First-principles data

## tetragonal (P42/nmc) HfO2 with Ti on 6.25% of the cation sites, clamped to the polar phase's (001) plane at 0% biaxial strain, in its own lowest orientation, one quasi-random Hf30Ti2O64 cell
r²SCAN results
remark: the same calculation in r2SCAN+rVV10 missed its lab check; the tetragonal cell is distorted, and is tetragonal only on average
mean static permittivity (at fixed strain): 35.0
static permittivity normal to the film (at fixed strain, with its fourfold axis in the film's plane): 43.5
lowest principal static permittivity (at fixed strain): 18.7
middle principal static permittivity (at fixed strain): 35.8
highest principal static permittivity (at fixed strain): 50.6

## monoclinic (P21/c) ZrO2 with La on 3.12% of the cation sites and Ta on 3.12% of the cation sites, stress-free, one quasi-random Zr30LaTaO64 cell
LDA results
mean static permittivity (at fixed strain): 20.1
lowest principal static permittivity (at fixed strain): 16.3
middle principal static permittivity (at fixed strain): 21.0
highest principal static permittivity (at fixed strain): 23.0

## ZrO2:Sc,V (9.38 and 9.38 cat%, respectively) in the monoclinic P21/c phase, zero stress, one Zr26Sc3V3O64 special quasirandom structure (SQS)
PBEsol results
mean static permittivity (at fixed strain): 24.0
lowest principal static permittivity (at fixed strain): 18.4
middle principal static permittivity (at fixed strain): 25.2
highest principal static permittivity (at fixed strain): 28.4

## beryllium-doped anatase TiO2 (8 f.u. cell, 1 Ti → Be, 1 additional Be inserted interstitially), lowest-energy config. found, stress = 0, SG P1, ideal anatase axes, a ≤ b, single domain, const. strain, T = 0 K
LDA results
remark: the same calculation in r2SCAN+rVV10 missed its lab check; the cell is polar, so this may be a frozen ferroelectric's response
mean static permittivity: 39.4
static permittivity along a: 46.3
static permittivity along b: 49.1
static permittivity along c: 22.7

## HfO2, tetragonal, S.G. P42/nmc, 37.5% of cation sites occupied by Ce, zero stress, one Hf20Ce12O64 special quasirandom structure (SQS)
PBEsol results
remark: the same calculation in r2SCAN+rVV10 missed its lab check; the tetragonal cell is distorted, and is tetragonal only on average
mean static permittivity (at fixed strain): 32.2
lowest principal static permittivity (at fixed strain): 26.7
middle principal static permittivity (at fixed strain): 34.6
highest principal static permittivity (at fixed strain): 35.3

## Pca21-phase HfO2 doped with 3.12% La and 3.12% Al (cation-site basis) and containing 1.56% compensating O vacancies (O-site basis), zero stress, one Hf30LaAlO63 special quasirandom structure (SQS)
r²SCAN results
mean static permittivity (at fixed strain): 22.0
static permittivity along the long axis a (at fixed strain): 20.1
static permittivity along b (at fixed strain): 22.7
static permittivity along the polar axis c (at fixed strain): 23.1

## orthorhombic (oIII, Pca2_1) HfO2 with 1.56% of its oxygen sites left vacant without charge compensation, (111) thin film biaxially strained by 0%, Hf32O63 simulation cell
r²SCAN results
remark: not checked against measurements
mean static permittivity (at fixed strain): 21.7
static permittivity normal to the film (at fixed strain): 21.8
mean optical permittivity: 4.87
static permittivity along the long axis a (at fixed strain): 19.3
static permittivity along b (at fixed strain): 23.7
static permittivity along the polar axis c (at fixed strain): 22.0

## O-deficient, Sc-doped monoclinic Hf0.5Zr0.5O2 (P21/c), 6.25% of cation sites holding Sc and 1.56% of O sites empty for charge neutrality, εxx = εyy = +3% referred to the polar phase's (001) plane, this phase's own lowest-energy orientation, one SQS realization, Hf15Zr15Sc2O63
r²SCAN results
remark: not checked against measurements
mean static permittivity (at fixed strain): 19.2
static permittivity normal to the film (at fixed strain, with its long axis in the film's plane and its twofold axis in the film's plane): 20.7
mean optical permittivity: 4.65
lowest principal static permittivity (at fixed strain): 16.6
middle principal static permittivity (at fixed strain): 20.0
highest principal static permittivity (at fixed strain): 20.8

## rutile TiO2 with 2 Al for Ti and 1 O vacancy in 16 formula units, lowest arrangement found, (100) film at +2% biaxial strain, space group P1, the ideal rutile cell's axes, single domain at 0 K and fixed strain
r2SCAN+rVV10 with PBEsol's Born charges and ε∞ results
remark: this method missed its lab check; the rutile cell can't hold a distortion that may lower it; the cell is polar, so this may be a frozen ferroelectric's response; undoped rutile TiO2 comes out much too soft
mean static permittivity: 101
static permittivity normal to the film: 80.4
static permittivity along a: 80.7
static permittivity along b: 99.8
static permittivity along c: 123

## ZrO2 in the monoclinic P21/c phase with cation-site fractions of 3.12% Ga and 3.12% Sc and a compensating O-site vacancy fraction of 1.56%, zero stress, one Zr30GaScO63 special quasirandom structure (SQS)
r²SCAN results
mean static permittivity (at fixed strain): 20.2
lowest principal static permittivity (at fixed strain): 17.2
middle principal static permittivity (at fixed strain): 21.2
highest principal static permittivity (at fixed strain): 22.3

## Hf0.5Zr0.5O2, tetragonal, S.G. P42/nmc, 3.12% of cation sites occupied by Ce, zero stress, one Zr16Hf15CeO64 special quasirandom structure (SQS)
PBEsol results
remark: the same calculation in r2SCAN+rVV10 missed its lab check; functionals disagree widely
mean static permittivity (at fixed strain): 61.8
lowest principal static permittivity (at fixed strain): 19.6
middle principal static permittivity (at fixed strain): 80.1
highest principal static permittivity (at fixed strain): 85.7

## SrHfO3 perovskite (1 Ga replacing Hf, 1 H interstitial, 8-f.u. cell), most stable configuration found, fully relaxed, P1 symmetry, pseudocubic a ≤ b ≤ c, clamped single-domain values at 0 K
LDA results
remark: the same calculation in r2SCAN+rVV10 missed its lab check
mean static permittivity: 26.9
static permittivity along a: 25.1
static permittivity along b: 26.0
static permittivity along c: 29.6

## tetragonal (P42/nmc) ZrO2 doped with Si on 3.12% of the cation sites, plus uncompensated vacancies on 3.12% of the O sites, zero stress, one Zr31SiO62 special quasirandom structure (SQS)
LDA results
remark: the same calculation in r2SCAN+rVV10 missed its lab check
mean static permittivity (at fixed strain): 33.7
lowest principal static permittivity (at fixed strain): 25.0
middle principal static permittivity (at fixed strain): 37.7
highest principal static permittivity (at fixed strain): 38.4

## polar orthorhombic (Pca21) Hf0.5Zr0.5O2 with La on 6.25% of the cation sites and compensating vacancies on 1.56% of the O sites, (111) film, -2% epitaxial strain, one Hf15Zr15La2O63 SQS supercell
LDA results
remark: not checked against measurements
mean static permittivity (at fixed strain): 23.3
static permittivity normal to the film (at fixed strain): 24.5
mean optical permittivity: 5.30
static permittivity along the long axis a (at fixed strain): 20.5
static permittivity along b (at fixed strain): 24.0
static permittivity along the polar axis c (at fixed strain): 25.4

## tetragonal (P42/nmc) ZrO2 with Ca on 3.12% of the cation sites and Ta on 6.25% of the cation sites, stress-free, one quasi-random Zr29Ta2CaO64 cell
LDA results
remark: the same calculation in r2SCAN+rVV10 missed its lab check
mean static permittivity (at fixed strain): 40.9
lowest principal static permittivity (at fixed strain): 24.2
middle principal static permittivity (at fixed strain): 46.9
highest principal static permittivity (at fixed strain): 51.6

## Pca2₁ ZrO2 with 6.25% Ce on the cation sites, (111) film, +2% epitaxial strain, one Zr30Ce2O64 SQS supercell
r²SCAN results
remark: not checked against measurements
mean static permittivity (at fixed strain): 30.5
static permittivity normal to the film (at fixed strain): 29.6
mean optical permittivity: 5.15
static permittivity along the long axis a (at fixed strain): 23.7
static permittivity along b (at fixed strain): 33.0
static permittivity along the polar axis c (at fixed strain): 34.9